{"formula": "an O vacancy near the interface of SiO2 on the polar faces of Al0.25Ga0.75N", "case": "1.0 Å into the amorphous SiO2 from interface 1, the metal face, (0001), of Al0.25Ga0.75N against SiO2, total charge +2, reaction: H in the O vacancy + H on a nearby anion → the vacancy + H2", "xc": "r2SCAN + transition-state theory with a kT/h prefactor", "remark": "one path at one site in one model; the H2 is bound to the site; not checked against measurements", "order of magnitude, log10(k/s⁻¹), of the forward rate with zero-point vibrational energy correction at 125 °C": 3.8, "order of magnitude, log10(k/s⁻¹), of the forward rate with zero-point vibrational energy correction at 400 °C": 7.7}
{"formula": "SiO₂/Si₀.₅Ge₀.₅(001) interface with the Si₀.₅Ge₀.₅ strained to Si", "case": "Si dangling bond (backed by two Si and one Ge, a centre of the Pb family) near the interface, 0.9 Å into the Si0.5Ge0.5 from interface 1, total charge 0, reaction: Si-Cl + H2O → Si-OH + HCl", "xc": "HISS + transition-state theory with a kT/h prefactor", "remark": "one path at one site in one model; not checked against measurements", "order of magnitude, log10(k/s⁻¹), of the forward rate with zero-point vibrational energy correction at 125 °C": 4.3, "order of magnitude, log10(k/s⁻¹), of the forward rate with zero-point vibrational energy correction at 400 °C": 8.1, "log10(k_rev/s⁻¹) with zero-point energy correction at 125 °C": 8.5, "log10(k_rev/s⁻¹) with zero-point energy correction at 400 °C": 10.5}
{"formula": "near-interface Ge dangling bond with three Ge back-bonds at GeO₂/Ge(001)", "case": "0.9 Å into the Ge from interface 1, total charge 0, reaction: Ge• + HCl → Ge-Cl + H", "xc": "r2SCAN+rVV10 + transition-state theory with a kT/h prefactor", "remark": "one path at one site in one model; an end point may not be fully relaxed; may include a change elsewhere in the stack; not checked against measurements", "order of magnitude, log10(k/s⁻¹), of the forward rate with zero-point vibrational energy correction at 125 °C": -3.4, "order of magnitude, log10(k/s⁻¹), of the forward rate with zero-point vibrational energy correction at 400 °C": 3.5, "log10(k_rev/s⁻¹) with zero-point energy correction at 125 °C": 9.7, "log10(k_rev/s⁻¹) with zero-point energy correction at 400 °C": 11.2}
{"formula": "V_O near the SiO₂/Si(001) interface", "case": "0.1 Å into the Si from interface 1, total charge 0, reaction: Si-Si + HCl → Si-Cl + H-Si", "xc": "HISS + transition-state theory with a kT/h prefactor", "remark": "one path at one site in one model; not checked against measurements", "order of magnitude, log10(k/s⁻¹), of the forward rate with zero-point vibrational energy correction at 125 °C": -2.8, "order of magnitude, log10(k/s⁻¹), of the forward rate with zero-point vibrational energy correction at 400 °C": 3.8, "log10(k_rev/s⁻¹) with zero-point energy correction at 125 °C": 0.9, "log10(k_rev/s⁻¹) with zero-point energy correction at 400 °C": 6.0}
{"formula": "regular silicon-oxygen bond near the interface of amorphous Y₂O₃ on amorphous SiO₂", "case": "0.7 Å into the amorphous SiO2 from interface 1, total charge 0, reaction: among the atoms of Si-O + a free H atom, a step that breaks Y-O, Y-O and Si-O and forms Y-O, Y-O, Y-O and O-H", "xc": "HISS + transition-state theory with a kT/h prefactor", "remark": "one path at one site in one model; a more direct path may be much lower; an end point may not be fully relaxed; may include a change elsewhere in the stack; not checked against measurements", "order of magnitude, log10(k/s⁻¹), of the forward rate with zero-point vibrational energy correction at 125 °C": -4.3, "order of magnitude, log10(k/s⁻¹), of the forward rate with zero-point vibrational energy correction at 400 °C": 3.0, "log10(k_rev/s⁻¹) with zero-point energy correction at 125 °C": -8.7, "log10(k_rev/s⁻¹) with zero-point energy correction at 400 °C": 0.4}
{"formula": "SiO₂/Si₀.₇₅Ge₀.₂₅(110) interface with the Si₀.₇₅Ge₀.₂₅ strained to Si", "case": "Si dangling bond (backed by three Si, a centre of the Pb family) near the interface, 0.7 Å into the Si0.75Ge0.25 from interface 2, total charge 0, reaction: Si-H + HF → Si-F + H2", "xc": "r2SCAN+rVV10 + transition-state theory with a kT/h prefactor", "remark": "one path at one site in one model; an end point may not be fully relaxed; not checked against measurements", "order of magnitude, log10(k/s⁻¹), of the forward rate with zero-point vibrational energy correction at 125 °C": -2.2, "order of magnitude, log10(k/s⁻¹), of the forward rate with zero-point vibrational energy correction at 400 °C": 4.2}
{"formula": "a Si dangling bond (backed by three C) near the interface of SiO2 on 4H-SiC(11-20)", "case": "0.8 Å into the 4H-SiC from interface 1, total charge +1, reaction: Si-H + H in a bond of the channel → bare Si + H2", "xc": "HISS + transition-state theory with a kT/h prefactor", "remark": "one path at one site in one model; the bonds that change differ from those named; the H2 is bound to the site; may include a change elsewhere in the stack; the same calculation in HSE06 missed its lab check", "order of magnitude, log10(k/s⁻¹), of the forward rate with zero-point vibrational energy correction at 125 °C": -1.3, "order of magnitude, log10(k/s⁻¹), of the forward rate with zero-point vibrational energy correction at 400 °C": 4.7, "log10(k_rev/s⁻¹) with zero-point energy correction at 125 °C": 0.9, "log10(k_rev/s⁻¹) with zero-point energy correction at 400 °C": 6.0}
{"formula": "a regular Si-O bond near the interface of monoclinic HfO2(001) on amorphous SiO2", "case": "0.6 Å into the amorphous SiO2 from interface 1, total charge 0, reaction: Si-O + NH3 → Si-NH2 + H-O", "xc": "RPBE + transition-state theory with a kT/h prefactor", "remark": "one path at one site in one model; the bonds that change differ from those named; more than one step, with one saddle converged; not checked against measurements", "order of magnitude, log10(k/s⁻¹), of the forward rate with zero-point vibrational energy correction at 125 °C": -7.3, "order of magnitude, log10(k/s⁻¹), of the forward rate with zero-point vibrational energy correction at 400 °C": 1.2, "log10(k_rev/s⁻¹) with zero-point energy correction at 125 °C": -4.1, "log10(k_rev/s⁻¹) with zero-point energy correction at 400 °C": 3.1}
{"formula": "near-interface V_O, SiO₂ on the polar faces of GaN", "case": "1.1 Å into the amorphous SiO2 from interface 2, the N face, (000-1), of GaN against SiO2, total charge 0, reaction: Si-Si + H2O → Si-OH + H-Si", "xc": "r2SCAN + transition-state theory with a kT/h prefactor", "remark": "one path at one site in one model; an end point may not be fully relaxed; not checked against measurements", "order of magnitude, log10(k/s⁻¹), of the forward rate with zero-point vibrational energy correction at 125 °C": -10.4, "order of magnitude, log10(k/s⁻¹), of the forward rate with zero-point vibrational energy correction at 400 °C": -0.6}
{"formula": "trivalent Si center back-bonded to two Si atoms and one O atom near the Si(001)/HfO₂ interface", "case": "0.4 Å into the Si from interface 1, the upper (001) face of Si against HfO2, total charge -1, reaction: Si-H → H in one of that atom's back bonds", "xc": "r2SCAN + transition-state theory with a kT/h prefactor", "remark": "one path at one site in one model; a carrier stays in the bands, so the reacting atoms have another charge; the same calculation in HSE06 missed its lab check", "order of magnitude, log10(k/s⁻¹), of the forward rate with zero-point vibrational energy correction at 125 °C": -9.7, "order of magnitude, log10(k/s⁻¹), of the forward rate with zero-point vibrational energy correction at 400 °C": -0.2}
{"formula": "Si dangling bond with two N and one O back bonds near the Si(001)/Si₄O₅N₂ interface", "case": "4.1 Å into the amorphous Si4O5N2 from interface 1, total charge 0, reaction: Si-H + HCl → Si-Cl + H2", "xc": "r2SCAN+rVV10 + transition-state theory with a kT/h prefactor", "remark": "one path at one site in one model; not checked against measurements", "order of magnitude, log10(k/s⁻¹), of the forward rate with zero-point vibrational energy correction at 125 °C": 5.5, "order of magnitude, log10(k/s⁻¹), of the forward rate with zero-point vibrational energy correction at 400 °C": 8.8, "log10(k_rev/s⁻¹) with zero-point energy correction at 125 °C": 4.2, "log10(k_rev/s⁻¹) with zero-point energy correction at 400 °C": 8.0}
{"formula": "V_O near the interface of amorphous HfO₂ deposited on monolayer MoS₂", "case": "6.1 Å into the amorphous HfO2 from interface 1, total charge +2, reaction: H in the O vacancy + H on a nearby anion → the vacancy + H2", "xc": "HSE06+D3(BJ) + transition-state theory with a kT/h prefactor", "remark": "one path at one site in one model; the reactants have a lower arrangement; not checked against measurements", "order of magnitude, log10(k/s⁻¹), of the forward rate with zero-point vibrational energy correction at 125 °C": 8.9, "order of magnitude, log10(k/s⁻¹), of the forward rate with zero-point vibrational energy correction at 400 °C": 10.8}
{"formula": "a Ge dangling bond (backed by two Ge and one Si) near the interface of SiO2 on relaxed Si0.25Ge0.75(001)", "case": "0.5 Å into the Si0.25Ge0.75 from interface 2, total charge 0, reaction: Ge• + H2O → Ge-OH + H", "xc": "HISS + transition-state theory with a kT/h prefactor", "remark": "one path at one site in one model; the released atom ends up bonded, not free; an end point may not be fully relaxed; more than one step, with one saddle converged; not checked against measurements", "order of magnitude, log10(k/s⁻¹), of the forward rate with zero-point vibrational energy correction at 125 °C": -10.3, "order of magnitude, log10(k/s⁻¹), of the forward rate with zero-point vibrational energy correction at 400 °C": -0.6}
{"formula": "regular Si-Ge bond near the interface of SiO2 on Ge(001)", "case": "0.2 Å into the amorphous SiO2 from interface 2, total charge 0, reaction: Si-Ge + H2O → Si-OH + H-Ge", "xc": "HSE06 + transition-state theory with a kT/h prefactor", "remark": "one path at one site in one model; the bonds that change differ from those named; not checked against measurements", "order of magnitude, log10(k/s⁻¹), of the forward rate with zero-point vibrational energy correction at 125 °C": 1.2, "order of magnitude, log10(k/s⁻¹), of the forward rate with zero-point vibrational energy correction at 400 °C": 6.2, "log10(k_rev/s⁻¹) with zero-point energy correction at 125 °C": 0.7, "log10(k_rev/s⁻¹) with zero-point energy correction at 400 °C": 5.9}
{"formula": "dangling bond on a Ga atom back-bonded to two As and one O, near the interface between Al₂O₃ and In₀.₅Ga₀.₅As(001) terminated by cations", "case": "0.5 Å into the In0.5Ga0.5As from interface 2, the lower cation-terminated (001) face of In0.5Ga0.5As against Al2O3, total charge -1, reaction: Ga-H + H in a bond of the channel → bare Ga + H2", "xc": "HISS + transition-state theory with a kT/h prefactor", "remark": "one path at one site in one model; the bonds that change differ from those named; not checked against measurements", "order of magnitude, log10(k/s⁻¹), of the forward rate with zero-point vibrational energy correction at 125 °C": -0.1, "order of magnitude, log10(k/s⁻¹), of the forward rate with zero-point vibrational energy correction at 400 °C": 5.5, "log10(k_rev/s⁻¹) with zero-point energy correction at 125 °C": 4.9, "log10(k_rev/s⁻¹) with zero-point energy correction at 400 °C": 8.4}
{"formula": "V_O near the interface of amorphous SiO₂ deposited on monolayer MoS₂", "case": "2.5 Å into the amorphous SiO2 from interface 1, total charge 0, reaction: Si-Si + NH3 → Si-NH2 + H-Si", "xc": "RPBE + transition-state theory with a kT/h prefactor", "remark": "one path at one site in one model; not checked against measurements", "order of magnitude, log10(k/s⁻¹), of the forward rate with zero-point vibrational energy correction at 125 °C": -7.6, "order of magnitude, log10(k/s⁻¹), of the forward rate with zero-point vibrational energy correction at 400 °C": 1.0, "log10(k_rev/s⁻¹) with zero-point energy correction at 125 °C": -19.7, "log10(k_rev/s⁻¹) with zero-point energy correction at 400 °C": -6.2}
{"formula": "vacant oxygen site near the boundary between the Al₂O₃ overlayer and indium-terminated InP(001)", "case": "2.5 Å into the amorphous Al2O3 from interface 1, the upper cation-terminated (001) face of InP against Al2O3, total charge +1, reaction: H in the O vacancy → the vacancy + H on a nearby anion", "xc": "r2SCAN + transition-state theory with a kT/h prefactor", "remark": "one path at one site in one model; not checked against measurements", "order of magnitude, log10(k/s⁻¹), of the forward rate with zero-point vibrational energy correction at 125 °C": -8.3, "order of magnitude, log10(k/s⁻¹), of the forward rate with zero-point vibrational energy correction at 400 °C": 0.6}
{"formula": "•Si≡Si_2O defect in the near-interface region of HfO₂/SiO₂ on (001)-oriented Si (structural model 2)", "case": "0.5 Å into the Si from interface 1, the upper (001) face of Si against SiO2, total charge 0, reaction: Si• + H2O → Si-OH + H", "xc": "r2SCAN + transition-state theory with a kT/h prefactor", "remark": "one path at one site in one model; the released atom ends up bonded, not free; not checked against measurements", "order of magnitude, log10(k/s⁻¹), of the forward rate with zero-point vibrational energy correction at 125 °C": 10.8, "order of magnitude, log10(k/s⁻¹), of the forward rate with zero-point vibrational energy correction at 400 °C": 11.9, "log10(k_rev/s⁻¹) with zero-point energy correction at 125 °C": -12.0, "log10(k_rev/s⁻¹) with zero-point energy correction at 400 °C": -1.6}
{"formula": "Al₂O₃/GaN(0001) interface with a nearby oxygen vacancy", "case": "1.1 Å into the amorphous Al2O3 from interface 1, the Ga face, (0001), of GaN against Al2O3, total charge +2, reaction: H in the O vacancy + H on a nearby anion → the vacancy + H2", "xc": "HSE06 + transition-state theory with a kT/h prefactor", "remark": "one path at one site in one model; not checked against measurements", "order of magnitude, log10(k/s⁻¹), of the forward rate with zero-point vibrational energy correction at 125 °C": 6.2, "order of magnitude, log10(k/s⁻¹), of the forward rate with zero-point vibrational energy correction at 400 °C": 9.2, "log10(k_rev/s⁻¹) with zero-point energy correction at 125 °C": 7.8, "log10(k_rev/s⁻¹) with zero-point energy correction at 400 °C": 10.1}
{"formula": "HfO₂/GaN(0001) interface with a nearby oxygen vacancy", "case": "0.8 Å into the amorphous HfO2 from interface 1, the Ga face, (0001), of GaN against HfO2, total charge +1, reaction: H in the O vacancy → the vacancy + H on a nearby anion", "xc": "r2SCAN + transition-state theory with a kT/h prefactor", "remark": "one path at one site in one model; not checked against measurements", "order of magnitude, log10(k/s⁻¹), of the forward rate with zero-point vibrational energy correction at 125 °C": -11.4, "order of magnitude, log10(k/s⁻¹), of the forward rate with zero-point vibrational energy correction at 400 °C": -1.2}
{"formula": "trivalent Si center back-bonded to two Si atoms and one O atom near the Si(001)/Al₂O₃ interface", "case": "0.6 Å into the Si from interface 2, the lower (001) face of Si against Al2O3, total charge 0, reaction: Si-H → bare Si + H on a nearby anion", "xc": "HSE06 + transition-state theory with a kT/h prefactor", "remark": "one path at one site in one model; this method missed its lab check", "order of magnitude, log10(k/s⁻¹), of the forward rate with zero-point vibrational energy correction at 125 °C": -13.2, "order of magnitude, log10(k/s⁻¹), of the forward rate with zero-point vibrational energy correction at 400 °C": -2.3, "log10(k_rev/s⁻¹) with zero-point energy correction at 125 °C": 10.2, "log10(k_rev/s⁻¹) with zero-point energy correction at 400 °C": 11.6}
{"formula": "Al2=O• dangling bond near the a-Al₂O₃/1L MoS₂ interface", "case": "1.6 Å into the amorphous Al2O3 from interface 1, total charge 0, reaction: O-H + H′2 → O-H′ + HH′", "xc": "HSE06+D3(BJ) + transition-state theory with a kT/h prefactor", "remark": "one path at one site in one model; an end point may not be fully relaxed; the path dips below its start; not checked against measurements", "order of magnitude, log10(k/s⁻¹), of the forward rate with zero-point vibrational energy correction at 125 °C": -5.3, "order of magnitude, log10(k/s⁻¹), of the forward rate with zero-point vibrational energy correction at 400 °C": 2.4}
{"formula": "a Ge dangling bond (backed by two Ge and one O) near the interface of Al2O3 on Ge(001)", "case": "0.9 Å into the Ge from interface 1, the upper (001) face of Ge against Al2O3, total charge 0, reaction: Ge-H → bare Ge + H in a nearby bond", "xc": "RPBE + transition-state theory with a kT/h prefactor", "remark": "one path at one site in one model; the bonds that change differ from those named; not checked against measurements", "order of magnitude, log10(k/s⁻¹), of the forward rate with zero-point vibrational energy correction at 125 °C": -8.7, "order of magnitude, log10(k/s⁻¹), of the forward rate with zero-point vibrational energy correction at 400 °C": 0.4, "log10(k_rev/s⁻¹) with zero-point energy correction at 125 °C": -0.9, "log10(k_rev/s⁻¹) with zero-point energy correction at 400 °C": 5.0}
{"formula": "Al₂O₃/Al₀.₂₅Ga₀.₇₅N(0001) interface with a nearby nitrogen vacancy", "case": "0.9 Å into the Al0.25Ga0.75N from interface 2, the N face, (000-1), of Al0.25Ga0.75N against Al2O3, total charge +2, reaction: H in the N vacancy → the vacancy + H on a nearby anion", "xc": "HISS + transition-state theory with a kT/h prefactor", "remark": "one path at one site in one model; not checked against measurements", "order of magnitude, log10(k/s⁻¹), of the forward rate with zero-point vibrational energy correction at 125 °C": -13.8, "order of magnitude, log10(k/s⁻¹), of the forward rate with zero-point vibrational energy correction at 400 °C": -2.7}